Calculated properties

When the cubic FeV3 (110) surface (Pm-3n, #223) (V termination above Fe) is calculated with r²SCAN, the work function is 3.9 eV.
When the random-alloy phase of LaRh0.5V0.5O3 (P2_1/c, #14) is calculated with r2SCAN+U, the cell volume per atom is 12 Å^3/atom.
We ran r²SCAN on an isolated Fe impurity in tetragonal CaP2Pd2 (I4/mmm, #139) (remark: it replaces Pd) and found that its solution enthalpy at the solid solubility limit is 0.41 eV, its ΔV is -3.8 Å³ per solute atom and its μ_solute is 2.4 Bohr magnetons.
We ran r2SCAN with HSE06 band edges on an O-site vacancy in trigonal MgO2Zn (P3m1, #156) (on the 1a site, fractional coordinates 0, 0, 0.61) (remark: further charges may be stable) and found that its PL FWHM (300 K, hole capture, initial charge 0) is 0.59 eV.